Computed values

Task: estimate the HISS result for the point defect Zn_{Al} (3-fold site) in PdAl3 (space group #11) (substituted fraction x = 1/36).
Answer: density of states within about 0.4 eV of the Fermi level 0.199 states/eV per atom

Task: estimate the rMS-RPBEl result for the VRu3(111) surface (space group #221) (film 13.0 angstroms in thickness) (remark: doubtful: it includes the strain energy of another functional's geometry).
Answer: surface energy 2.4 J/m2

Q: What does MGGAC give for Ca2ZnNSb (space group P4/mmm)?
A: The density of states within about 0.4 eV of the Fermi level is 0.086 states/eV per atom.

Q: What does DFT-r2SCAN give for the ZrTi3Nb3(100) surface (space group #11) (film 13.3 angstroms in thickness)?
A: The mean distance to the nearest neighbour is 2.649 Å, the distance between the film's outermost nuclei is 12.54 Å and the shortest distance between two atoms is 2.451 Å.

Task: estimate the DFT-r2SCAN result for the point defect Pb_{Sn} in Zn2SnGeAs4 (space group #82) (substituted fraction x = 1/5).
Answer: substitution energy 0.6 eV

Q: What does DFT-PBEsol give for the point defect C_{i}× in HfRh2Zn (space group #123) (32-atom host supercell)?
A: The density of states within about 0.4 eV of the Fermi level is 0.285 states/eV per atom.

Task: estimate the DFT-PBEsol result for TiMnRh2 (space group #123).
Answer: magnetic moment 1.2 μB/atom

Q: What does PBEsol+SOC give for the point defect Bi_{Sn} in MnSn2SbO8 (space group #65) (substituted fraction x = 1/4)?
A: The density of states within about 0.4 eV of the Fermi level is 0.145 states/eV per atom, the net spin moment of the cell is 6.994 μB, the largest spin moment on one atom is 3.519 μB and the largest orbital moment on one atom, in size is 0.025 μB.